Simulation summary

amorphous multicomponent oxide with In, Ga and Zn cations in a mole ratio of 1:3:2, O atom (bonded to 2 Ga and 1 Zn; 2.89 Å from the defect) at an O vacancy with one H 3.8 Å away (charge -1; as H on metal; the missing O was bonded to 3 Ga; the metals nearest to the vacant site are Ga at 1.4 Å, In at 2.1 Å, Zn at 2.4 Å, Ga at 3.3 Å and Ga at 3.4 Å) | HSE06 on r²SCAN geometries (remark: such values missed their lab check; a learned potential made the glass; metals trap two of the electrons, and in HSE06 such forms are almost never as stable as charge +1) | nuclear quadrupole coupling constant C_Q of ¹⁷O 5.38 MHz
gaseous ZnMe2(thf), name: dimethyl(tetrahydrofuran)zinc | G0W0@ωB97X-D3(BJ)//ωB97X-D3(BJ) (remark: not checked against measurements) | binding energy of the occupied level numbered 14 from the HOMO, degenerate sets counted once 15.7 eV | binding energy of the occupied level numbered 15 from the HOMO, degenerate sets counted once 15.8 eV | binding energy of the occupied level numbered 16 from the HOMO, degenerate sets counted once 16.1 eV | binding energy of the occupied level numbered 17 from the HOMO, degenerate sets counted once 17.1 eV | binding energy of the occupied level numbered 18 from the HOMO, degenerate sets counted once 17.6 eV | binding energy of the occupied level numbered 19 from the HOMO, degenerate sets counted once 20.0 eV
amorphous InGaZnO₄ generated with a cooling rate of 270 K/ps, hydroxyl's O at interstitial H (charge -1; with two electrons trapped on metals) | r²SCAN ΔSCF (remark: a learned potential made the glass; some sites may ionize in a larger cell; some sites aren't minima in HSE06; most sites include a lasting rearrangement of the glass; most sites are probably less stable than at charge +1) | site-to-site variation (1σ) in the O 1s core-level shift across 34 sites 0.53 eV
otherwise adsorbate-free GaN(10-10) slab with an applied in-plane strain of +1.5%, reaction H* + H* → H2(g) (recombinative desorption) at two bonded surface atoms (Ga-H and N-H), 1.35 nm² cell | r²SCAN+rVV10 | net Bader charge of the reacting Ga atom at the saddle point 1.63 e | net Bader charge of the reacting N atom at the saddle point -1.60 e
α-cristobalite SiO₂(101) slab bearing 4.9 single silanols (≡Si-OH) per square nanometer of surface, band of the bend of OH bonded to Hf and Si (mixed with the Si-O stretch of OH bonded to Si; one mode per cell) at the reacting site after the step O-Hf(OMe)3* → O-HfH(OMe)2* + H2C=O (earlier: Hf(OMe)4 monomer binds at O-H and loses OMe as MeOH), 1.6 nm² cell | PBEsol (remark: not checked against measurements; another conformer than in r2SCAN+rVV10; the product may have lower forms; rough, from few k-points) | per-cell infrared absorption intensity summed over x and y in the surface plane 170 km/mol
4H-silicon carbide, Hg on the Si site, 4H polytype, charge 0, spin 1, on the hexagonal site of Si, about Cs symmetry | r²SCAN on HSE06 geometries (remark: such values missed their lab check; not corrected for spin contamination; values under 150 MHz may be the supercell's) | D_SS 1820 MHz | magnitude of the zero-field splitting parameter E (spin-spin contribution only) 2 MHz
a 6-atom Al cluster on monolayer 1T-HfS2, unreacted with the surface | rev-vdW-DF2 (remark: the same calculation in r2SCAN+rVV10 missed its lab check; a larger cell may hold a lower, longer shape) | E_upright/heaped − E_flat 0.03 eV
clean bixbyite In₂O₃(111) surface, C atom (bonded to O and 2 C) of intact adsorbed hexafluoroacetylacetone (enol), coverage 0.56 per nm² | r²SCAN on r²SCAN+rVV10 geometries | C Bader charge (ground state) 0.56 e | final-state Bader charge of C, including the core-hole charge -0.48 e | adsorbate Bader electron gain in the core-hole state (overstates charge transfer) 0.24
AlN(000-1)-(2×2)-Al_ad, clean surface, reaction C3H8(g) → CH(CH3)2* + H* (dissociative adsorption; CH(CH3)2 goes to the Al adatom and H to the N rest atom) at an adatom and the nearest rest atom (bare Al and bare N), 1.00 nm² cell | HSE06-D3(BJ)//r²SCAN+rVV10 (remark: r2SCAN+rVV10 missed its lab check on barriers) | E_a (relative to the adsorbed state) 1.13 eV | TS energy vs. separated reactants 0.36 eV | E_a,rev 2.85 eV
Ga-Zn-O in the amorphous phase (Ga:Zn at. ratio 5:1), O atom (bonded to 3 Ga; 2.62 Å from the defect) at interstitial H (charge -1; as H on metal; nearest metals Ga at 1.5 Å, Ga at 2.5 Å, Ga at 2.8 Å, Ga at 2.9 Å and Ga at 2.9 Å) | r2SCAN (remark: such values missed their lab check; a learned potential made the glass; usually not the lowest form at this charge; includes a lasting rearrangement of the glass) | nuclear quadrupole coupling constant C_Q of ¹⁷O 4.13 MHz | asymmetry parameter of the nuclear quadrupole interaction 0.05
gaseous NbF4(NHMe), name: tetrafluoro(methylamido)niobium | G0W0@ωB97X-D3(BJ)//ωB97X-D3(BJ) (remark: not checked against measurements) | binding energy of the occupied level numbered 1 from the HOMO, degenerate sets counted once 10.7 eV | binding energy of the occupied level numbered 2 from the HOMO, degenerate sets counted once 13.5 eV | binding energy of the occupied level numbered 3 from the HOMO, degenerate sets counted once 14.5 eV | binding energy of the occupied level numbered 4 from the HOMO, degenerate sets counted once 14.6 eV | binding energy of the occupied level numbered 5 from the HOMO, degenerate sets counted once 14.9 eV | binding energy of the occupied level numbered 6 from the HOMO, degenerate sets counted once 15.2 eV
alpha-alumina, La-La pair (La(Al)–La(Al)), in its lowest form at each charge | r2SCAN (remark: the supercell may bias an open shell's anisotropy; not checked against measurements) | dΔE_f/dε for (001) in-plane biaxial strain (positive in tension), q = -1, ε_F = 0 at the VBM -1324 meV/% | strain derivative of the defect formation energy for uniaxial stress along [100] (tensile strain positive), charge state -1, E_F at the VBM, minimum over defect orientations -517 meV/% | upper limit over orientations of the formation energy vs. tensile strain slope, uniaxial stress along [100], charge -1, Fermi energy at the valence band edge -427 meV/%
hydroxylated rutile SnO2(110), with 4.7 terminal OH and 4.7 bridging OH per nm², reaction O-H* + GaCl3 → O-GaCl2* + HCl (first ligand exchange), 1.29 nm² cell | HSE06-D3(BJ)//r²SCAN+rVV10 (remark: r2SCAN+rVV10 missed its lab check on barriers; a lower path may exist; sensitive to the slab's thickness) | TS energy vs. separated reactants -0.73 eV | reverse activation barrier measured from the adsorbed final state 0.22 eV
initially bare diamond(100), with symmetric dimers (2×1), after adsorbing 4.0 HF per nm², removal of one surface atom as CF2(g), 1.01 nm² cell | HSE06//r²SCAN+rVV10 (remark: not checked against measurements; an upper bound; r2SCAN+rVV10's magnetism here may be an artefact) | E_rem, lowest value among the sites found, any ligands sourced from the surface 8.51 eV
H2 adsorbed on Ni-terminated δ-Ni2Si(100) (axes b < a < c) precovered with 5.7 Cl per nm², 1.05 nm² cell | rev-vdW-DF2 (remark: this method missed its lab check on clean surfaces) | ΔE_ads (negative for stable adsorption) -0.54 eV | change in adsorbate binding energy from the clean surface (positive = weakened, negative = strengthened) 0.04 eV
amorphous multicomponent oxide with In, Ga and Zn cations in a mole ratio of 3:2:1, O atom (of a hydroxyl; neighbours In at 2.11 Å (which has 5 O), Ga at 2.15 Å (5 O), In at 2.33 Å (6 O); H at 0.982 Å; 0.98 Å from the defect) at interstitial H (charge -1; as a hydroxyl; nearest metals Ga at 2.4 Å, Ga at 2.5 Å, In at 2.6 Å, In at 2.9 Å and Ga at 3.3 Å) | HSE06 on r²SCAN geometries (remark: such values missed their lab check; a learned potential made the glass; metals trap two of the electrons, and in HSE06 such forms are almost never as stable as charge +1) | nuclear quadrupole coupling constant C_Q of ¹⁷O -5.73 MHz | asymmetry parameter of the nuclear quadrupole interaction 0.64
amorphous In-Ga-Zn oxide (In:Ga:Zn = 1:4:1), O atom (bonded to 2 In and 2 Zn; to 2 In and 1 Zn without the defect; 2.86 Å from the defect) at an O vacancy (charge 0; the missing O was bonded to 1 Ga and 2 Zn; nearest metals Zn at 1.5 Å, Ga at 1.7 Å, Zn at 1.9 Å, Ga at 3.2 Å and In at 3.6 Å) | r2SCAN (remark: such values missed their lab check; a learned potential made the glass; includes a lasting rearrangement of the glass) | nuclear quadrupole coupling constant C_Q of ¹⁷O -3.33 MHz | asymmetry parameter of the nuclear quadrupole interaction 0.79
one adsorbed Mg atom on an Ir(111) substrate | PBEsol (remark: the same calculation in r2SCAN+rVV10 missed its lab check on metal adatoms) | energy of adsorption from the free atom (negative for stable adsorption) -2.819 eV
CH₃CH(CH₃)NH₂(ads) on CoSi₂(110) with Co/Si termination | detailed balance with unit sticking on r²SCAN+rVV10//rev-vdW-DF2 (remark: the same calculation in rev-vdW-DF2 missed its lab check on binding energies) | log10 of the thermal desorption rate constant k_des in s⁻¹ at 200 °C 3.0 | log10 of the thermal desorption rate constant k_des in s⁻¹ at 300 °C 5.4 | log10 of the thermal desorption rate constant k_des in s⁻¹ at 400 °C 7.1
Hf at an Ti site in a-Ru₅₀Ti₅₀, mean over sites | RPBE on r²SCAN geometries (remark: not checked against measurements; a learned potential made the glass; some hops don't start from their lowest state; only 1 site gave a value; sites were chosen for an easy hop of the host's atom) | solute–vacancy binding energy for an adjacent Ti vacancy (positive = attraction) -0.04 eV | ΔE‡ for the hop into a neighboring Ti vacancy 0.45 eV
bare monoclinic ZrO2(-111), C atom (bonded to H and 2 C; one of 4 alike) of intact adsorbed MgCp2, coverage 0.75 per nm² | PBEsol ΔSCF on r²SCAN+rVV10 geometries (remark: its lab check passed, but had no case like this; partly dissociated, with a bond stretched by over 18%) | C 1s BE (vs. E_vac of the adsorbate-free surface, one-point calibration to experiment) 289.14 eV
Co in P63/mmc, step along [-12-10] (that of faces tilted towards (0001)) on the (10-11) surface, unreconstructed, terrace ending in a close pair of planes, one layer high, from the vicinal (30-34) surface with terraces 14.5 Å wide, second lowest-energy edge termination in PBEsol, whose least coordinated atom is Co with 7 neighbours | LDA on rescaled PBEsol geometries (remark: such dipoles came out smaller than the few measured ones) | step dipole moment per repeat unit (positive when it reduces the work function) 0.122 D
S substituting for one Ti atom 2.2 Å below the (100) surface of TiN, S relaxes off the site | rev-vdW-DF2 (remark: run without spin, though it may be magnetic; metastable, as the impurity lies over 1 eV lower away from the site) | vertical position of S above the clean surface's outermost atoms -2.53 Å | off-site displacement of S 0.93 Å | r(S–nearest N) 1.72 Å | r(S–nearest Ti) 2.28 Å | net Bader charge of S 0.08 e | largest atomic displacement in the host lattice 0.62 Å
the aqueous cleavage of the Si-O bond of Si(CH3)(OH)2-OSiH3 (a cluster model of a low-k organosilicate) by water, 2 further explicit waters, in pure water, associative path | r²SCAN-D4/SMD//B3LYP-D4 (remark: this method missed its lab check) | Gibbs free energy of association of the separated reactants into the reactant complex at 25 °C 9.1 kJ/mol | G_rel of the 1st TS (Si–O formation with 2-fold H transfer, 25 °C, separated reactants as reference) 92.9 kJ/mol | ΔG of the first intermediate (adduct) vs. separated reactants at 25 °C 94.5 kJ/mol | Gibbs free energy change from the separated reactants to the second intermediate, an adduct, at 25 °C 55.3 kJ/mol | free energy of TS3 with respect to the isolated reactants at 25 °C for Si–O bond cleavage with 3 hydrogen transfers 99.4 kJ/mol | relative Gibbs energy of the post-reaction complex (25 °C, separated reactants as zero) 19.5 kJ/mol